DFT results

formula & symmetry & system & method & remark & result & measured \\
\hline
tetragonal Bi2IO4Pr & P4/mmm, no. 123 & neutral oxygen-site vacancy, 32-atom cell, from the pure elements & DFT-PBEsol & - & defect formation energy 3.85 eV & - \\
monoclinic BiPd4SbSr2 & C2/c, no. 15 & - & DFT-r2SCAN & - & computed band gap 0.00 eV & - \\
tetragonal MgIn2Se4 (magnesium indium selenide) & P-42m, no. 111 & neutral copper interstitial, 28-atom cell, from the pure elements & DFT-HSE06 & doubtful: it includes the strain energy of another functional's geometry & defect formation energy 0.75 eV & - \\
hexagonal ZnTe (zinc telluride) & P6422, no. 181 & zirconium on the zinc site, 1 in 12 & DFT-r2SCAN & doubtful: the moment doesn't fit the electron count, so bands are partly filled on this k-mesh & net spin moment of the cell 1.679 μB; largest spin moment on one atom 1.024 μB & - \\
trigonal PtS8SnTi2 & P3m1, no. 156 & neutral sulfur-site vacancy (site 1 of 8), 36-atom cell & PBEsol+SOC & doubtful: the moment doesn't fit the electron count, so bands are partly filled on this k-mesh & net spin moment of the cell 1.866 μB; largest spin moment on one atom 0.482 μB; largest orbital moment on one atom, in size 0.006 μB & - \\
orthorhombic CN2OSn2 & Pccn, no. 56 & bromine on the oxygen site, 1 in 8 & DFT (LDA) & doubtful: it includes the strain energy of another functional's geometry & substitution energy 4.20 eV & - \\
(100)-oriented orthorhombic BiNa2Rb surface & Pmmn, no. 59 & 10.9 Å film & DFT-r2SCAN & - & surface energy 0.34 J/m² & - \\
(010)-oriented orthorhombic B4CrW3 surface & Imm2, no. 44 & 7.7 Å film & DFT-r2SCAN & doubtful & work function 4.67 eV & - \\
(0001)-oriented trigonal AlCuW surface & P3112, no. 151 & 10.6 Å film & r²SCAN+SOC & - & work function 4.55 eV & - \\
Ti3Pd4 & I4/mmm & (001) surface, 10.2 Å film & MS-PBEl & doubtful: it includes the strain energy of another functional's geometry & surface energy 2.12 J/m² & - \\
NbWSi2C4 & P3m1 & - & vdW-DF2 & - & density of states within about 0.2 eV of the Fermi level 0.369 states/eV per atom & - \\
ScAgTe2 & P-421m & - & DFT-r2SCAN & - & computed band gap 0.58 eV & - \\
TaIr5 & Cmmm & (010) surface, 5.8 Å film & PET-OMat-S (machine-learned potential) & - & surface energy 2.48 J/m² & - \\
trigonal BaCa2MgO8Sn2 & P-3, no. 147 & - & MACE-MPA-0 (machine-learned potential) & - & volume 15.1 Å³ per atom & - \\
trigonal Hf3S2SeTe3 & P31m, no. 157 & neutral selenium on the tellurium site, 27-atom cell & r²SCAN+D3(BJ) & - & mean outward shift of the defect site's first shell of neighbours -0.031 Å; largest shift of a host atom 0.039 Å & - \\
BaCuBiSe3 & P21/m & (010) surface, 6.2 Å film & HSEsol & doubtful: it includes the strain energy of another functional's geometry & surface energy 0.58 J/m² & - \\
rhombohedral Nb3RuV8 & R3m, no. 160 & - & optB88-vdW & - & density of states within about 0.4 eV of the Fermi level 0.981 states/eV per atom & - \\
(100)-oriented monoclinic ordered CdS0.4Se0.6 surface & C2, no. 5 & 14.2 Å film & DFT (LDA) & - & ionization potential 5.74 eV & - \\
monoclinic ordered W0.4Mo0.6SSe & Cm, no. 8 & neutral selenium on the molybdenum site (next to 1 S and 5 Se), 30-atom cell, from the pure elements & r²SCAN+D3(BJ) & - & defect formation energy 5.75 eV & - \\
corundum-type gallium(III) oxide & - & niobium on the gallium site, 1 in 16 & rev-vdW-DF2 & doubtful: the moment doesn't fit the electron count, so bands are partly filled on this k-mesh & computed widest gap near the Fermi level 2.879 eV; computed gap between filled and empty levels 0.000 eV & undoped Ga2O3 (α, corundum, R-3c): band gap 5.1 eV \\
Sn4Bi2P & R-3m & (10-11) surface, 7.4 Å film & TM & doubtful & density of states within about 0.2 eV of the Fermi level 0.447 states/eV per atom & - \\
tetragonal Au8Cu & I4/mmm, no. 139 & - & DFT-PBEsol & - & lowest optical phonon at the zone centre (negative if imaginary) 58.55 cm⁻¹ & - \\
cubic SiV6W & Pm-3, no. 200 & hafnium on the vanadium site, 1 in 24 & DFT-r2SCAN & - & lattice constant a 4.789 Å; mean distance from the doped site to its 14 nearest neighbours 2.835 Å; change in volume per atom 1.934 % & - \\
tetragonal ordered Mg0.5Zn0.5Zr2 & P4/mmm, no. 123 & titanium on the zirconium site (next to 4 Mg and 8 Zr), 1 in 16 & DFT-PBEsol & - & lattice constant a 3.011 Å; lattice constant c 13.63 Å; mean distance from the doped site to its 12 nearest neighbours 3.124 Å; change in volume per atom -1.029 % & - \\
rhombohedral Ba2N (dibarium nitride) & R-3m, no. 166 & (10-11) facet, 13.4 Å film & DFT-HSE06 & - & density of states within about 0.2 eV of the Fermi level 0.324 states/eV per atom & - \\
orthorhombic ordered Hf0.5Zr0.5TiAs & Cmcm, no. 63 & - & DFT-r2SCAN & - & lattice constant a 5.328 Å; lattice constant b 14.77 Å; lattice constant c 5.328 Å; density 8.165 g/cm³; mean distance to the nearest neighbour 2.704 Å; mean distance from Hf to its 5 nearest neighbours 2.771 Å & - \\
(11-20)-oriented rhombohedral ordered Mg0.2Cd0.6Zn0.2Te surface & R3m, no. 160 & 6.8 Å film & DFT-PBEsol & - & electron affinity 3.64 eV & - \\
tetragonal ordered ZnS0.25Se0.75 & I-42m, no. 121 & neutral selenium-site vacancy (site 2 of 2), 32-atom cell & DD-r²SCANH & - & computed widest gap near the Fermi level 2.786 eV; computed gap between filled and empty levels 2.786 eV & - \\
tetragonal CuLi2TaTe4 & P-42m, no. 111 & - & DFT (LDA) & - & computed band gap 1.25 eV & - \\
orthorhombic ordered Cd0.25Hg0.75S0.5Se0.25Te0.25 & Amm2, no. 38 & - & PET-OMat-S (machine-learned potential) & - & bulk modulus 42 GPa & - \\
Ta2AlC MAX phase & P63/mmc & (10-10) surface, 5.3 Å film & PET-OMat-S (machine-learned potential) & - & surface energy 2.63 J/m² & - \\
monoclinic ordered Cd0.8Zn0.2Se0.6S0.4 & C2, no. 5 & - & DFT-PBEsol & - & mean electron mass 0.08 electron masses & - \\